Simulation summary

compound; symmetry; theory; remark; result
PbSnTe2; #123; GAM; -; "shear modulus (Hill average) 20.85 GPa; Young's modulus (Hill average) 50.90 GPa; elastic constant C11 56.33 GPa; elastic constant C12 26.34 GPa; elastic constant C13 7.93 GPa"
Mg5Hf3; #139; MACE-MPA-0 (machine-learned potential); -; "shear modulus (Hill average) 31.00 GPa; Young's modulus (Hill average) 80.09 GPa; elastic constant C11 78.79 GPa; elastic constant C12 62.50 GPa; elastic constant C13 52.55 GPa; elastic constant C33 84.81 GPa"
MoRu2RhAl2; #99; PET-OMat-S (machine-learned potential); -; "shear modulus (Hill average) 99.04 GPa; Young's modulus (Hill average) 257.8 GPa; elastic constant C11 328.0 GPa; elastic constant C12 127.6 GPa; elastic constant C13 189.1 GPa; elastic constant C33 282.1 GPa"
HfRh6Ga; P4/mmm; PET-OMat-S (machine-learned potential); -; "shear modulus (Hill average) 81.31 GPa; Young's modulus (Hill average) 215.6 GPa; elastic constant C11 340.0 GPa; elastic constant C12 102.9 GPa; elastic constant C13 176.7 GPa; elastic constant C33 266.3 GPa"
MgGeTe2; #123; PBEsol; -; "shear modulus (Hill average) 36.16 GPa; Young's modulus (Hill average) 88.71 GPa; elastic constant C11 101.2 GPa; elastic constant C12 46.16 GPa; elastic constant C13 12.88 GPa; elastic constant C33 140.4 GPa"
Hg2MgSTe2; #119; optPBE-vdW; -; "shear modulus (Hill average) 10.74 GPa; Young's modulus (Hill average) 29.41 GPa; elastic constant C11 58.67 GPa; elastic constant C12 22.32 GPa; elastic constant C13 32.66 GPa; elastic constant C33 44.39 GPa"
In5P2As2Sb; #5; GFN1-xTB (tight binding); -; "shear modulus (Hill average) 15.81 GPa; Young's modulus (Hill average) 43.36 GPa; Poisson's ratio (Hill average) 0.371; Vickers hardness (empirical estimate) 2.387 GPa; longitudinal speed of sound in a polycrystal 3.816 km/s; transverse speed of sound in a polycrystal 1.727 km/s"
CoAg4Cu3; P3m1; MACE-MPA-0 (machine-learned potential); -; "shear modulus (Hill average) 35.20 GPa; Young's modulus (Hill average) 95.06 GPa; elastic constant C11 168.8 GPa; elastic constant C12 101.3 GPa; elastic constant C13 62.15 GPa; elastic constant C33 167.5 GPa"
NbIrGa5; P4/mmm; PET-OMat-S (machine-learned potential); -; "shear modulus (Hill average) 39.82 GPa; Young's modulus (Hill average) 107.4 GPa; elastic constant C11 172.6 GPa; elastic constant C12 82.72 GPa; elastic constant C13 90.72 GPa; elastic constant C33 193.9 GPa"
C10Br22; #2; rVV10; doubtful: the cells may differ in a second way, such as a distortion that only some of them made, so their differences needn't come from the stated change; "shear modulus (Hill average) 6.49 GPa; Young's modulus (Hill average) 17.12 GPa; density of states within about 0.4 eV of the Fermi level 0.147 states/eV per atom"
TeAsCl; #156; rev-vdW-DF2; -; "shear modulus (Hill average) 19.27 GPa; Young's modulus (Hill average) 48.09 GPa; elastic constant C11 78.75 GPa; elastic constant C12 19.26 GPa; elastic constant C13 17.85 GPa"
TiZr6Bi; P3; MACE-MPA-0 (machine-learned potential); -; "shear modulus (Hill average) 30.49 GPa; Young's modulus (Hill average) 80.05 GPa; highest zone-centre vibration of the computed cell 166.8 cm⁻¹; energy relative to the Pm-3 order -1.867 meV/atom; Poisson's ratio (Hill average) 0.313; longitudinal speed of sound in a polycrystal 3.902 km/s"
TiCo3CuAl; Amm2; MACE-MPA-0 (machine-learned potential); -; "shear modulus (Hill average) 58.00 GPa; Young's modulus (Hill average) 155.7 GPa; Poisson's ratio (Hill average) 0.342; longitudinal speed of sound in a polycrystal 5.824 km/s; transverse speed of sound in a polycrystal 2.854 km/s; elastic Debye temperature 414.0 K"
Ru2Co8Ni; #12; PET-OMat-S (machine-learned potential); -; "shear modulus (Hill average) 95.29 GPa; Young's modulus (Hill average) 239.5 GPa; Poisson's ratio (Hill average) 0.257; longitudinal speed of sound in a polycrystal 5.490 km/s; transverse speed of sound in a polycrystal 3.140 km/s; elastic Debye temperature 461.0 K"
HoSb2O4Cl; #123; SevenNet-0 (machine-learned potential); -; "shear modulus (Hill average) 30.32 GPa; Young's modulus (Hill average) 79.82 GPa; elastic constant C11 163.2 GPa; elastic constant C12 94.47 GPa; elastic constant C13 33.33 GPa; elastic constant C33 78.30 GPa"
Sr3NbN3; #63; PBEsol; -; "shear modulus (Hill average) 38.15 GPa; Young's modulus (Hill average) 97.55 GPa; Poisson's ratio (Hill average) 0.279; longitudinal speed of sound in a polycrystal 5.085 km/s; transverse speed of sound in a polycrystal 2.817 km/s"